DFT results

HfTaAl2 (space group P4/mmm); r2SCAN meta-GGA; PDOS(EF) of hafnium 5d orbitals per eV per atom of Hf: 0.67; PDOS(EF) of tantalum 5d orbitals per eV per atom of Ta: 0.86; PDOS(EF) of aluminum 3p orbitals per eV per atom of Al: 0.16
Ca2NiZn2 (space group C2/m); r2SCAN meta-GGA; PDOS(EF) of calcium 3d orbitals per eV per atom of Ca: 0.53; PDOS(EF) of nickel 3d orbitals per eV per atom of Ni: 0.50; PDOS(EF) of zinc 3d orbitals per eV per atom of Zn: 0.008
Ca2Mn9O13 (space group P-1); r2SCAN+U; PDOS(EF) of calcium 3d orbitals per eV per atom of Ca: 0.019; PDOS(EF) of manganese 3d orbitals per eV per atom of Mn: 0.15; PDOS(EF) of oxygen 2p orbitals per eV per atom of O: 0.091
Sr2Pd5Ga3 (space group Ibam); r2SCAN meta-GGA; PDOS(EF) of strontium 4d orbitals per eV per atom of Sr: 0.33; PDOS(EF) of palladium 4d orbitals per eV per atom of Pd: 0.21; PDOS(EF) of gallium 4s orbitals per eV per atom of Ga: 0.060; PDOS(EF) of gallium 4p orbitals per eV per atom of Ga: 0.50
CaHf4Se8 (space group R-3m); r2SCAN+rVV10; PDOS(EF) of calcium 3d orbitals per eV per atom of Ca: 0.15; PDOS(EF) of hafnium 5d orbitals per eV per atom of Hf: 0.74; PDOS(EF) of selenium 4p orbitals per eV per atom of Se: 0.085
Zr2Ni6Ge (space group P-3m1); r2SCAN meta-GGA; PDOS(EF) of zirconium 4d orbitals per eV per atom of Zr: 0.61; PDOS(EF) of nickel 3d orbitals per eV per atom of Ni: 0.61; PDOS(EF) of germanium 4s orbitals per eV per atom of Ge: 0.038; PDOS(EF) of germanium 4p orbitals per eV per atom of Ge: 0.40
CrRh2Ir (space group Ama2); r2SCAN meta-GGA; PDOS(EF) of chromium 3d orbitals per eV per atom of Cr: 1.05; PDOS(EF) of rhodium 4d orbitals per eV per atom of Rh: 0.86; PDOS(EF) of iridium 5d orbitals per eV per atom of Ir: 0.69
ScZn2Ga (space group P4/mmm); r2SCAN meta-GGA; PDOS(EF) of scandium 3d orbitals per eV per atom of Sc: 1.16; PDOS(EF) of zinc 3d orbitals per eV per atom of Zn: 0.016; PDOS(EF) of gallium 4s orbitals per eV per atom of Ga: 0.015; PDOS(EF) of gallium 4p orbitals per eV per atom of Ga: 0.45